Ca1 O6 Sr1 Ti2(201) (Pmc2₁, #26) | r2SCAN | surface energy 1.28 J/m²
N2 Na1 Ta1 (R3̄m, #166) | HSE06 | electronic permittivity 6.97 | lowest optical vibration at Γ -57 cm⁻¹ | highest vibration at Γ, with the longitudinal shift 689 cm⁻¹
In4 S5 Se1 (Pmmn, #59) | DD-r2SCANH with spin-orbit coupling | excess of the least direct gap over the band gap by DD-r2SCANH 0.00 eV
Ag1 Cu1 Te3 Ti1 (C2/m, #12) | r2SCAN | lattice thermal conductivity along a at 300 K by the Boltzmann equation in r2SCAN 1.12 W/(m K) | lattice thermal conductivity along b at 300 K by the Boltzmann equation in r2SCAN 1.95 W/(m K) | lattice thermal conductivity along c at 300 K by the Boltzmann equation in r2SCAN 1.35 W/(m K) | free path beyond which half of the heat is carried at 300 K by the Boltzmann equation in r2SCAN 48.6 nm | mean lattice thermal conductivity with one isotope of each element at 300 K by the Boltzmann equation in r2SCAN 1.50 W/(m K) | share of the heat-carrying phonons' scattering that is by four-phonon collisions at 300 K by the Boltzmann equation in r2SCAN 9.0 %
Lu1 N2 W1(103) (Pnma, #62) | r2SCAN+rVV10 | surface energy 2.50 J/m²
Co2 Ge2 Y1 (I4/mmm, #139) | r2SCAN, with independent particles | film's extinction coefficient k at 365 nm 1.96 | film's refractive index n at 365 nm 2.61
S3 Sc4 (R3̄m, #166) | r2SCAN | volume 19.0 Å³ per atom
Ge3Si (P-4m2) | r2SCANh | formation energy 0.01 eV per atom
Na1 O6 Rb1 Ta2 (Fm3̄m, #225) | a fit to the RPA's screening (on r2SCAN's bands) | inverse range of the screening 1.37 Å⁻¹
Cu1 Mg3 Sc4 (P4/mmm, #123) | vdW-DF-cx | volume 21.5 Å³ per atom
NbBO4 (I41/amd) | r2SCAN, Reuss's bound at 300 K | Reuss bulk modulus at 300 K by r2SCAN 262.0 GPa
Mn1 Nd1 O4 (I4₁/amd, #141) | r2SCAN+U (remark: 4f moments left out) | largest atomic moment 1.53 μB | magnetisation 0.00 T | lead of parallel spins over the best other order -5 meV per magnetic atom
Ag1 In1 Mg2 Se4 (Pmn2₁, #31), temperature: 300 | Boltzmann equation in the hybrid HSE06 | mean lattice thermal conductivity at 300 K by the Boltzmann equation in HSE06 2.40 W/(m K) | lattice thermal conductivity in HSE06 at 300 K in the worst direction 2.09 W/(m K) | ratio of the lattice thermal conductivity in HSE06 at 300 K in the best direction to that in the worst 1.29 | mean width of the phonons, as a share of their frequency, in HSE06 at 300 K 1.9 % | share of the lattice thermal conductivity that is tunnelling between modes at 300 K by the Boltzmann equation in HSE06 4.00 %
Se4 Ta1 W1 (P6̄m2, #187), gap: HSE06, wavelength: 450, period: 100, width: 30, height: 150 | r2SCAN, with independent particles | film's refractive index n at 450 nm 3.97 | film's extinction coefficient k at 450 nm 1.35
strontium-intercalated graphite (SrC₆) | r2SCAN | density 3.33 g/cm³ | energy above competing phases -8 meV/atom | cohesive energy 6.86 eV/atom | states at Fermi level 0.23 per eV per atom
Li1 O3 Sb1 (Pnna, #52) | HSE06 | net magnetic moment 0.00 μB per atom
Pd8 Te1 (I4/mmm, #139) | r2SCAN | shear modulus 30 GPa | Young's modulus 84 GPa
Ba1 O3 Zn2 (Immm, #71) | r2SCAN+rVV10 | calculated band gap 2.10 eV
Ni3 Zn9 Zr1 (C2/m, #12) | r2SCAN | formation energy -0.25 eV per atom
Bi2 Te1 Y3 (I4/mmm, #139) | the Boltzmann equation for a metal (r2SCAN, scaled by Ziman's formula, with PBEsol's spin-orbit correction) | phonon-limited resistivity at 77 K by Ziman's formula 5.23 μΩ cm
In1 Pt4 Sc3 (Pmma, #51) | r2SCAN | formation energy -1.16 eV per atom
Ti4NbC4 (C2/m) | r2SCAN | net magnetic moment 0.00 μB per atom
Cu2 La3 (I4/mmm, #139) | r2SCAN | largest atomic moment 0.18 μB | magnetisation 0.00 T | size of the spin polarisation at Fermi level 0.00 % | lead of parallel spins over the best other order -7 meV per magnetic atom
Cu3TaTe4 (P-43m) | r2SCAN+rVV10 | net magnetic moment 0.00 μB per atom
Ag1 Cu1 Hg1 S4 Si1 (I4̄, #82) | r2SCAN+rVV10 | formation energy -0.45 eV per atom
Ti3Pd4Zn4 (C2/m) | r2SCAN | volume 15.3 Å³ per atom
Mg4NiIn (Immm) | r2SCAN | formation energy -0.13 eV per atom
FeCuAl (P4/nmm) | r2SCAN | largest atomic moment 2.48 μB | magnetisation 0.73 T | size of the spin polarisation at Fermi level 33 % | lead of parallel spins over the best other order 9 meV per magnetic atom
Pb2P2Se6 (P21/c), temperature: 300 | PBEsol | lattice thermal conductivity along c at 300 K by the Boltzmann equation in PBEsol 0.48 W/(m K)
Li5Mn6O12 (P1) | HSE06, on the structure from r2SCAN+U | electronic permittivity in HSE06 4.45
ScInS3 (I41/amd) | HSE06, of the electrons alone, at long wavelengths | refractive index 2.425 | birefringence 0.018
Co1 Cu2 O5 Si1 (C2/c, #15), temperature: 300 | r2SCAN+U | share of the heat-carrying phonons' scattering that is by four-phonon collisions at 300 K by the Boltzmann equation in r2SCAN+U 9.7 % | free path beyond which half of the heat is carried at 300 K by the Boltzmann equation in r2SCAN+U 6.0 nm